CoRh2Zn (No. 123) was studied in r2SCAN, where its volume-specific absorption cross-section σ_abs/V of a small sphere in H₂O (400–700 nm) equals 13 μm²/μm³ and its volume-specific absorption cross-section σ_abs/V of a small sphere in H₂O (700–1350 nm) equals 3.4 μm²/μm³. Sb2VZr6 (No. 189) was studied in r2SCAN, where its ρλ figure of merit along the worst transport axis equals 38.5 ×10⁻¹⁶ Ω m². Ga7MgZn2 (No. 65) was studied in r2SCAN, where its heat of formation equals 0.1 eV per atom. Bi2Sc6SnTe3 (No. 12) was studied in r²SCAN+rVV10, where its nearest-neighbour Sc–Sn distance equals 2.86 Å, its nearest-neighbour Sc–Bi distance equals 2.94 Å and its nearest-neighbour Sc–Te distance equals 2.96 Å. Within r²SCAN+U+rVV10, AsCl6CuRb (No. 5) is found to have a Rb-site Vzz of -2.52 ×10²¹ V/m², a rubidium electric field gradient (EFG) asymmetry parameter of 0.04, an abs(CQ) for Rb of 8.13 MHz, a highest pure quadrupole resonance frequency of rubidium of 4.07 MHz, a Cu-site Vzz of 17.2 ×10²¹ V/m² and a copper electric field gradient (EFG) asymmetry parameter of 0.30. Within r²SCAN+rVV10, RbS8Sn4 (No. 12) is found to have a colour parameter L* of 48, an a* of -1, a CIELAB b* (+ yellow, − blue) of -8 and a C* value in CIELAB color space of 8. Ca2O6ScW (No. 14) was studied in r²SCAN+U, where its average volume per atom equals 12 A^3/atom. Pd3PtZn6 (No. 11) was studied in r2SCAN, where its Pd 4d partial density of states at the Fermi level per eV per Pd atom equals 0.17, its Pt 5d partial density of states at the Fermi level per eV per Pt atom equals 0.24 and its Zn 3d partial density of states at the Fermi level per eV per Zn atom equals 0.007. Ti6TaIr5 (Immm) was studied in r2SCAN, where its Re εr at 633 nm wavelength equals -0.65 and its dielectric loss factor ε″ at 633 nm wavelength equals 35. Hf6Ga2B (P-62m) was studied in r2SCAN, where its ε2 at 3 eV excluding the intraband (Drude) term equals 13 and its ε2 at 5 eV excluding the intraband (Drude) term equals 9.6. NiO9Rh2Sr3 (No. 164) was studied in r²SCAN+U, where its Ni-site Vzz equals -0.08 ×10²¹ V/m², its nickel electric field gradient (EFG) asymmetry parameter equals 0.00, its abs(CQ) for Ni equals 0.308 MHz, its highest pure quadrupole resonance frequency of nickel equals 0.154 MHz, its Rh-site Vzz equals -1.13 ×10²¹ V/m² and its rhodium electric field gradient (EFG) asymmetry parameter equals 0.00. Within r²SCAN + SOC, LaCr2C2 (I4/mmm) is found to have a chromium orbital moment m_orb for S ∥ c of -0.012 μB and a Cr orbital moment for magnetization along the a axis of -0.012 μB.